formula & space group & theory & result \\
\hline
U$_3$N$_5$ & C2/c, No. 15 & DFT-r2SCAN & density 11.45 g/cm³; energy above competing phases 18 meV/atom; cohesive energy 6.69 eV/atom; states at Fermi level 0.17 per eV per atom \\
MoWZrO$_7$ & P$\bar{1}$, No. 2 & r²SCAN+rVV10 & density 6.76 g/cm³; energy above competing phases 36 meV/atom; cohesive energy 6.72 eV/atom \\
Os$_2$MgO$_6$ & C2/m, No. 12 & DFT-r2SCAN & density 8.71 g/cm³; energy above competing phases 55 meV/atom; cohesive energy 5.41 eV/atom \\
HfIn$_2$O$_5$ & Cmcm, No. 63 & DFT-r2SCAN & density 7.09 g/cm³; energy above competing phases 75 meV/atom; cohesive energy 5.68 eV/atom \\